Simulation summary

| Formula | System | Theory | Remark | Si 2p3/2 XPS peak position on a binding-energy scale zeroed at the adsorbate-free surface's vacuum level and calibrated with one measured line [eV] | E_B(Si 2p3/2) − E_B(substrate Si 2p3/2) [eV] |
|---|---|---|---|---|---|
| hydrogen-passivated Si(100)-2×1 surface with a single H on every dimer atom | Si atom (in C4H12NSi; bonded to 2 H and N, and to Si of the surface) of the adsorbed product of the step Si-H* + SiH2(NEt2)2 → Si-SiH2(NEt2)* + HNEt2, coverage 0.85 per nm² | HSE06 ΔSCF on r2SCAN+rVV10 geometries | its lab check passed, but had no case like this; the product may have lower forms | 104.94 | 1.03 |